Simulation summary

According to r²SCAN+rVV10, a Hf atom (in C9H24HfN3; bonded to 3 N, and to 3 O of the surface) of the adsorbed product of the step Hf(NEtMe)4 → Hf(NEtMe)3* + NEtMe* on clean (-111)-oriented monoclinic HfO<sub>2</sub> surface (adsorbed at a surface density of 0.76 × 10¹⁴ per cm²) (remark: the product may have lower forms) has a shortest Hf–N bond of 2.04 Å, a maximum Hf–N bond length of 2.20 Å, a shortest Hf–O bond length to the surface of 1.96 Å, a length of the longest bond from hafnium to surface oxygen of 2.46 Å and a z − z(top heavy atom of the adsorbate-free surface) of 1.1 Å.

At the r²SCAN+rVV10 level, a Hf atom (in C6H23HfN6Ti; bonded to 3 N, and to 4 N of the surface) of the adsorbed product of the step Hf-N-H* + Ti(NMe2)4 → Hf-N-Ti(NMe2)3* + HNMe2 (earlier: HfCl4 binds at N-H and loses Cl as HCl, then NH3 replaces the grafted group's Cl with NH2, releasing HCl (three times)) on β-Si3N4(0001) with 6.0 NH2 and 6.0 NH per nm² (coverage 0.67 per nm²) (remark: the product may have lower forms) shows a shortest Hf–N bond of 2.02 Å, a maximum Hf–N bond length of 2.18 Å, a shortest Hf–N bond length to the surface of 2.19 Å, a length of the longest bond from hafnium to surface nitrogen of 2.64 Å and a z − z(top heavy atom of the adsorbate-free surface) of 0.7 Å.

At the r²SCAN+rVV10 level, a Hf atom (in C16H41HfN4; bonded to 4 N, and to O of the surface) of reacted Hf(NEt2)4 (turned into C16H41HfN4 (with H from the slab, on O)) on a-SiO<sub>2</sub> (4.1 OH/nm²) (adsorbed at a surface density of 0.34 × 10¹⁴ per cm²) (remark: one small patch, and a learned potential made the glass; the surface is metastable, as it has a lower form; other products may be lower) shows a shortest Hf–N bond of 2.01 Å, a maximum Hf–N bond length of 2.45 Å, a Hf–O(surf) bond length of 2.14 Å and a z − z(top heavy atom of the adsorbate-free surface) of 1.6 Å.